DFT results

N2O adsorbed on hydroxylated monoclinic HfO2(-111), with 2.3 terminal OH, 2.3 bridging OH and 2.3 H2O per nm², coverage 0.76 per nm², intact
functional: RPBE-D3//r2SCAN+rVV10
remark: not checked against measurements
E_ad (negative values indicate attraction to the surface): -0.28 eV

(100)-(2×1) Si0.5Ge0.5 with one Cl on each dimer atom, etch step (*Ge)(*Si)SiCl2 → the surface without it + SiCl2(g) (SiCl2 leaving; once the site has reacted with 1 HCl), 1.22 nm^2 surface supercell
functional: RPBE//r2SCAN+rVV10
remark: r2SCAN+rVV10 missed its lab check on barriers; a lower path may exist; includes the strain of a crowded layer; one random arrangement of the alloy; the product is barely a minimum; the saddle may be that of another motion
E_a,rev (from the adsorbed products): 0.00 eV

glassy SiO2 of low density, one Xe atom
functional: r2SCAN+rVV10
remark: not checked against measurements; the glass is a bond-switching model
ΔE_sol (free gas → lowest-energy site, negative if exothermic, median over 5 cells): -0.35 eV
ΔE_sol with ZPE (most stable site, relative to the free gas, < 0 if bound, median of 5 cells): -0.34 eV

Rh(211) with adsorbed cyclo-CCH(O)CH2CH2CCHCH2CH
functional: optB88-vdW//rev-vdW-DF2
remark: the same calculation in rev-vdW-DF2 missed its lab check
formation energy (gas-phase references: H2O, CH4, H2): 6.96 eV

nonpolar orthorhombic Pbcn polymorph of Hf0.5Zr0.5O2 at an Sb cation fraction of 12.5% and a compensating O-vacancy site fraction of 3.12%, relaxed lattice parameters and positions (zero stress), one Hf14Zr14Sb4O62 SQS, no configurational averaging
functional: HSE06 on r2SCAN+rVV10 geometries
remark: not checked against measurements
highest occupied energy level vs. that of the polar Pca2_1 polymorph, aligned on the anions: 0.11 eV
conduction band edge relative to that of the polar Pca21 phase, with levels aligned at the anions: 0.00 eV

Co(0001) (FM state) with I on one Co site 4.0 Å deep
functional: rev-vdW-DF2
remark: this method missed its lab check on pure metals
substitution energy with I referenced to HI(g) − ½ H2(g) and Co to ferromagnetic bulk Co: 2.81 eV

clean TiN(100), surface Ti atom (bonded to 5 N and H; 0.1 Å below the adsorbate-free surface's top heavy atom) beside intact adsorbed Ta(NMe2)5, adsorbate coverage of 0.86 per nm²
functional: r2SCAN ΔSCF on r2SCAN+rVV10 geometries
remark: its lab check passed, but had no case like this
titanium 2p3/2 core-electron binding energy shift (ΔCEBE) from the same level in the substrate: 0.01 eV
initial-state component of the Ti 2p3/2 binding energy shift with respect to the substrate line: 0.05 eV
final-state contribution to the Ti 2p3/2 core-level shift relative to the substrate peak: -0.04 eV

O-vacancy defect with NH added, near the a-Al2O3/a-InGaZnO4 heterointerface, in the amorphous Al2O3, 5.1 Å away from interface 1
functional: HSE06
remark: one site in one model; a nearby site is lower; a lower state of another sort isn't counted; a lower structure may be missing; not checked against measurements
binding energy with respect to a gas-phase NH radical, positive when bound, with charge q = +2 before and after: 2.11 eV
E_bind(NH) (relative to the isolated radical, Fermi energy at the VBM of amorphous InGaZnO4, positive if exothermic): 2.11 eV
binding energy E_B w.r.t. an isolated NH radical (E_F = (E_C + E_V)/2 in a-InGaZnO4, positive means bound): 2.52 eV
E_b(NH) (free-radical reference, E_F = E_CBM of a-InGaZnO4, positive if bound): 5.14 eV

gaseous CF3Cl, name: chlorotrifluoromethane
functional: CCSD(T)//ωB97X-D3(BJ)
IP_vert: 13.06 eV
IE_ad: 12.35 eV

heavily Sb-doped 4H-SiC (P6_3mc) with 6.25% substitution on the Si sublattice (3.0×10²¹ cm⁻³), periodic neutral impurity centers of 3m symmetry, pseudo-cubic site with a first shell of 4 C, pristine r2SCAN lattice vectors, non-SOC calculation
functional: LAK on r2SCAN geometries
remark: the same calculation in HSE06 missed its lab check; another form is close in energy, and other methods may prefer it; the Fermi level is uncertain
Fermi level with the valence band maximum set to zero: 3.360 eV

the reaction CH3CH(CH3)OH* → CH3CH(CH2)OH* + H* on W(110)
functional: r2SCAN+rVV10//rev-vdW-DF2
remark: not checked against measurements
energy of reaction with all species adsorbed separately: -0.76 eV

3C polytype of SiC (F-43m) with nitrogen substituting for 3.12% of the silicon at a dopant density of 1.5×10²¹ cm⁻³, periodic doping, neutral charge state, lattice vectors held at pristine r2SCAN values, 3m symmetry at the dopant, SOC off
functional: HSE06 on r2SCAN geometries
remark: not checked against measurements; one dopant per cell can't show mixed charge states
free-carrier-to-dopant ratio n_free/N_dop (carriers in host bands): 0.00